aqueous-phase SiF3-C6H5, before any attack on the bond shown by the dash by ωB97M-V/SMD//B3LYP-D4 → Wiberg bond index (WBI) for the Si-C bond to the departing group 0.80, partial charge on the central Si from IAO population analysis 2.03 e, IAO partial charge of the leaving carbon atom -0.51 e, HOMO level -9.658 eV, E_LUMO (possibly a diffuse state) 0.837 eV
interstitial N near the interface of SiO2 on Si3N4, 1.3 Å into the amorphous Si3N4 from interface 1, bonded to 1 N + 1 Si at charge +1, bonded to 1 N + 2 Si at charge -1 by DFT-r2SCAN (remark: one site in one model; the same calculation in HSE06 missed its lab check) → defect effective U parameter centered on charge state 0 1.97 eV
F_i in a-Ga-Zn-O (Ga:Zn = 1:1), at a site where it rests at charge -1 as a fluoride ion, with F bonded to Zn at 2.07 Å, Zn at 2.11 Å, Zn at 2.27 Å, Fermi level at the conduction band minimum, against ½F2 by DFT-HSE06 (remark: a learned potential made the glass; not checked against measurements; one site in one model) → formation energy at charge -1 -3.54 eV
substitutional Rh impurity at a lattice site 4.6 Å beneath the (100) surface of Mo by rev-vdW-DF2 → height of Rh relative to the top atomic plane of the clean surface -4.63 Å, displacement Δr of Rh from its nominal lattice site 0.03 Å, distance from the rhodium atom to its nearest molybdenum neighbor 2.75 Å, partial charge on Rh from Bader analysis -0.87 e, maximum host-atom displacement 0.07 Å
bare Ni(111) surface, ordered monolayer of the phosphonic acid C12H11O3P (R-PO(OH)2 → RPO3H* + ½ H2, R = biphenyl-4-yl), 3.21 molecules per nm², 1 per cell by rev-vdW-DF2 (remark: this kind of calculation missed its lab check) → d_SAM (top uncoated-surface atom to top adsorbate atom, excl. H) 9.2 Å
wurtzite AlN in P63mc, Li on Al's site, net spin 1 μB at charge -1 and 0 μB at charge -2 by DD-r²SCAN + one-dimensional multiphonon theory with HSE06 coupling (remark: from an extrapolated curve; other routes probably dominate; such values missed their lab check badly, and real capture can be far faster) → hole trapping cross-section at 300 K, direct multiphonon mechanism, trap charge -2 before capture 4.8e-17 cm²
interstitial Ge near the interface of HfO2/SiO2 on Si0.75Ge0.25(001) strained to Si, 7.0 Å into the Si0.75Ge0.25 from interface 4, the lower (001) face of Si0.75Ge0.25 against SiO2, bonded to 2 Ge + 4 Si at charge +2, bonded to 3 Si at charge -2 by TASK (remark: one site in one model; the same calculation in HSE06 missed its lab check) → energy of the +2/0 transition level relative to the valence-band edge of Si0.75Ge0.25 0.13 eV, energy of the 0/-1 transition level relative to the valence-band edge of Si0.75Ge0.25 0.84 eV
bare CaO(100), reaction Ca* + 2 HCl(g) + NH3(g) → Ca vacancy holding 2 H + CaCl2(NH3)(g) at a top Ca atom (originally bonded to 5 O), 1.37 nm² cell by r²SCAN+rVV10 (remark: not checked against measurements) → overall ΔE per removed atom -0.94 eV
α-cristobalite SiO2(101) with 4.9 single silanols per nm², band of the Hf-O stretch of OH bonded to Hf (one mode per cell) at the reacting site after the step Hf-O-H* + AlMe3 → Hf-O-AlMe2* + CH4 (earlier: HfCl4 binds at O-H and loses Cl as HCl, then H2O replaces the grafted group's Cl with OH, releasing HCl (three times)), 1.6 nm² cell by rev-vdW-DF2 (remark: not checked against measurements; the product may have lower forms; less sure, as it couples to atoms that were held) → IIR per cell (E ⊥ surface) 1.6 km/mol
monoclinic hafnia in P21/c, no. 14, barium on the hafnium site adjacent to an oxygen-site vacancy, charge +1, spin 1/2, on the O site with 3 Hf at a mean 2.08 Å, about C1 symmetry, nucleus: Hf with 7 O at 2.02 to 2.32 Å, 4.81 Å from the atom with the most spin by PBEsol on HSE06 geometries (remark: this charge is never the stable one) → local spin population from Voronoi analysis 0.000 electrons
the gas-phase protolysis SiCl(CH3)2(OH) + H2O → SiCl(CH3)(OH)2 + CH4 by transition-state theory with Eckart tunneling on PW6B95-D3(BJ)//ωB97X-D3(BJ) (remark: the same calculation in ωB97M-V missed its lab check on rates) → log10(k∞/cm³ molecule⁻¹ s⁻¹) at 100 °C -37.0, log10(k∞/cm³ molecule⁻¹ s⁻¹) at 200 °C -32.3, log10(k∞/cm³ molecule⁻¹ s⁻¹) at 300 °C -29.3, log10(k∞/cm³ molecule⁻¹ s⁻¹) at 400 °C -27.1
interstitial H near SiO2 on polar Al0.25Ga0.75N faces, 4.8 Å into the Al0.25Ga0.75N from interface 2, the N face, (000-1), of Al0.25Ga0.75N against SiO2, bonded to 1 N at charge +1, bonded to 3 Al at charge -1 by HISS (remark: one site in one model; a metastable level in HSE06; the same calculation in HSE06 missed its lab check) → energy of the +1/0 transition level relative to the valence-band edge of Al0.25Ga0.75N 4.35 eV, energy of the 0/-1 transition level relative to the valence-band edge of Al0.25Ga0.75N 2.03 eV
4H-silicon carbide, carbon-on-silicon antisite adjacent to magnesium on the silicon site, on the hexagonal site of Si and the quasi-cubic site of Si, net spin 2 μB at charge 0 and 1 μB at charge -1, in a metastable form at charge -1 by DFT-r2SCAN (remark: the spin is unsure; such values missed their lab check) → 0 K emission peak width (FWHM) for capture of a CBM electron by the 0 charge state 0.36 eV
vacancy-compensated Sc-doped Pca2₁ HfO2, Sc on 12.5% of cation sites and vacancies on 3.12% of O sites, (111) film at -2% biaxial strain, one quasi-random Hf28Sc4O62 cell, uniform polarization reversal with oxygen crossing the cation planes, through Pbcm by DFT-r2SCAN (remark: not checked against measurements; includes an atom's hop to another site) → energy barrier for polarization reversal 174.4 meV per formula unit, energy difference between the reversed and initial states at fixed dopant positions 7.4 meV per formula unit, spontaneous polarization Ps (half the switched charge along c) 72.6 μC/cm2
perovskite BaZrO3 with 1 substitutional Ca_Zr and 1 V_O in 8 formula units, lowest arrangement found, stress-free, space group Pm, pseudocubic axes a ≤ b ≤ c by DFT (LDA) (remark: not checked against measurements; the cell is polar, so this may be a frozen ferroelectric's response; includes local shifts around the defects) → ionic polarisation (point-charge model, formal valences) 2.1 μC/cm2
perovskite PbTiO3, (110) film at +2% biaxial strain, space group P1, pseudocubic axes a ≤ b by PBEsol on r²SCAN+rVV10 geometries (remark: this method missed its lab check) → a-axis high-frequency permittivity ε∞ 7.27, high-frequency dielectric constant along b 6.78, optical dielectric constant along the c axis 6.93
β-gallium(III) oxide, tin on the gallium site adjacent to zinc on the gallium site, charge +1, spin 1/2, on the Ga site with 4 O at a mean 1.84 Å and the Ga site with 6 O at a mean 2.00 Å, about Cs symmetry, nucleus: Ga with 4 O at 1.83 to 1.87 Å, 4.44 Å from the atom with the most spin, mean of 2 alike by PBEsol on HSE06 geometries (remark: the isotropic part lacks core polarization) → isotropic hyperfine parameter a(⁶⁹Ga) -4.88 MHz, anisotropic part (A∥ − a_iso)/2 of the ⁶⁹Ga hyperfine interaction 0.63 MHz
Ru-site Mg at the coincidence interface of RuAl(110) on O-terminated α-quartz SiO2(0001), one solute atom per 1.26 nm², matched at 10:6 surface cells, rotated by 0°, SiO2 strained by 1.1% and -1% by RPBE (remark: the same calculation in r2SCAN missed its lab check; an idealized interface, with no sites tried inside the SiO2; the partner has distorted; the host has moments that may be an artifact; the interface was relaxed in a higher electronic state; the conductor would break within itself first; the fracture surfaces are metastable; the bare oxygen-rich face may have a lower form) → Rice-Wang embrittlement energy per solute atom, signed negative for embrittlers and positive for cohesion enhancers, solute ending up on the RuAl fracture surface 1.65 eV
5-layer WS2 slab in AbA BaB AcA CaC AcA registry, sites lettered from the bottom, anions in capitals by rev-vdW-DF2 (remark: not checked against measurements; this method probably binds layers somewhat too strongly) → Eb per interface 22.79 meV Å⁻²
NH2/NH-terminated β-Si3N4(0001) (6.0 NH2/nm², 6.0 NH/nm²), etch step (*N)2(*NH)Si(CF3) + HF(g) + H2O(g) → (*N)2SiF(CF3) + *NH2 + H2O(g) (HF breaking the Si-N back bond (to *NH), with H2O as the proton's relay), 1.50 nm² cell by HSE06-D3(BJ)//r²SCAN+rVV10 with a ωB97M-V cluster correction (remark: r2SCAN+rVV10 missed its lab check on barriers; a lower path may exist; a proton is already shared or passed in the adsorbed state; the path runs on past a lower adduct) → forward barrier from the adsorbed state 2.38 eV, overall energy barrier (largest increase from any state to a subsequent one, including desorption) 2.56 eV
amorphous In-Ga-Zn oxide (In:Ga:Zn = 3:1:2), Zn atom (bonded to 4 O; 3.41 Å from the defect) at an O vacancy (charge +2; the missing O was bonded to 2 In, 1 Ga and 1 Zn; nearest metals In at 1.9 Å, Ga at 2.0 Å, In at 2.6 Å, In at 2.9 Å and Zn at 3.2 Å) by HSE06 on r²SCAN geometries (remark: such values missed their lab check; a learned potential made the glass; includes a lasting rearrangement of the glass) → electric quadrupole interaction constant C_Q(⁶⁷Zn) -25.1 MHz
amorphous InGaZnO4 with an O vacancy, quenched at a rate of 270 K/ps by DFT-HSE06 (remark: a learned potential made the glass; not checked against measurements) → standard deviation over sites of the lowest single-hop vacancy migration barrier, charge +2 0.27 eV
freestanding anatase-phase (I41/amd) TiO2 nanosheet with (100) faces and 8 cation layers, 2×1 cell, with 4 NH3 taken up on each face per 72 Å² cell by one-shot HSE06 on r²SCAN+rVV10 orbitals and geometries (remark: not checked against measurements; sensitive to the arrangement of H; the k-mesh can miss a band edge) → ionization energy averaged over both surfaces 5.57 eV
InAlP2:Te (space group P-4m2) with Te substituting 3.12% of P, [Te_P] = 6.8×10²⁰ cm⁻³, ordered alloy, periodic array of neutral dopants, at the undoped r2SCAN lattice, no spin-orbit coupling by LAK on r²SCAN geometries (remark: the same calculation in HSE06 missed its lab check) → calculated bandgap shift of the undoped host with the same number of added electrons and a uniform compensating background 0.001 eV
an O vacancy with added F near the interface of monoclinic HfO2(001) on amorphous SiO2, 6.2 Å into the amorphous SiO2 from interface 1 by DFT-HSE06 (remark: one site in one model; includes a wider rearrangement of the stack; not checked against measurements) → binding energy (positive if bound) relative to interstitial F 4.7 Å into the amorphous SiO2 (Fermi level at the VBM of monoclinic HfO2) 1.15 eV, binding energy (positive if bound) relative to interstitial F 4.7 Å into the amorphous SiO2 (Fermi level at mid-gap of monoclinic HfO2) 1.15 eV
an O vacancy holding one H in amorphous In-Mg-Zn oxide (In:Mg:Zn = 3:1:2), charge +1, with H bonded to Zn at 1.66 Å, In at 2.32 Å, and 2.87 Å from the nearest O by DFT-r2SCAN (remark: a learned potential made the glass; this method's wavenumbers just missed their lab check) → wavenumber of the stiffest harmonic H mode 1329 cm⁻¹, QB(H) -0.49 e
cleavage by H3PO4 in water of the Si-O bond of the Si(OH)-O corner of a Si4O6 cage, the remaining corners bearing H (cluster model for SiO2), 3 further explicit waters, etchant at 1 mol/L, associative path by LC-ωPBE-D3(BJ)/SMD//B3LYP-D4 (remark: this method missed its lab check; the change with temperature is unreliable) → log10 of the Eyring rate constant per bond (s⁻¹) at 80 °C and 1 M etchant 3.1, log10 of the Eyring rate constant per bond (s⁻¹) at 160 °C and 1 M etchant 2.8
Se-site-doped 2H-MoSe2 (P63/mmc) with an atomic ratio N/(Se + N) of 1% (3.2×10²⁰ cm⁻³), bulk layered crystal, periodic array of neutral dopants, at the undoped r2SCAN+rVV10 lattice, no spin-orbit coupling by TASK on r²SCAN+rVV10 geometries (remark: not checked against measurements; its carriers are neither clearly free nor bound) → ΔE_CBM (doped minus undoped, host cores aligned) 0.025 eV, retained spectral weight at the conduction band minimum (CBM) 94 %, N-projected weight of the conduction-band edge 0.0 %, CB edge exchange splitting (minority spin minus majority spin) 0.009 eV
polar orthorhombic (Pca21) HfO2 with La on 3.12% of the cation sites, Y on 3.12% of the cation sites and compensating vacancies on 1.56% of the O sites, stress-free, one quasi-random Hf30LaYO63 cell, uniform polarization reversal with the polar and spacer layers swapping roles by DFT-r2SCAN (remark: the same calculation in r2SCAN+rVV10 missed its lab check; another path to the same state is lower; real films switch at far lower fields) → intrinsic Ec from the steepest slope of the path (forward) 13.8 MV/cm, intrinsic switching field from the maximum slope of the energy path, backward 12.1 MV/cm
*CHCCHCCH + *O → *CHCCHCC + *OH on Ir(100) by harmonic transition-state theory on optB88-vdW//rev-vdW-DF2 (remark: the same calculation in rev-vdW-DF2 missed its lab check on barriers) → log10(kf/s⁻¹) at 200 °C, per site at unit coverages 4.6, log10(kf/s⁻¹) at 300 °C, per site at unit coverages 6.1, log10(kf/s⁻¹) at 400 °C, per site at unit coverages 7.2, log10 of the reverse rate constant in s⁻¹ at 300 °C, per site at unit coverages 8.4
iron in Im-3m, no. 229, Ta_Fe at the 1/2⟨111⟩ screw dislocation, Burgers vector 1/2⟨111⟩, line along ⟨111⟩, one defect per 7.4 Å of line by RPBE (remark: functionals differ widely in iron) → Hirshfeld magnetic moment of Ta in the bulk 0.57 Bohr magnetons
reaction Rh(CH2CHCHCH2)(Cp)* → Rh(CH2CHCCH2)(Cp)* + H* on Rh(111) by harmonic transition-state theory on RPBE//rev-vdW-DF2 (remark: an adsorbate's ring lies on the surface, and has nearly left its metal) → log10(kf/s⁻¹) at 200 °C 4.5, log10(kf/s⁻¹) at 300 °C 5.9, log10(kf/s⁻¹) at 400 °C 6.8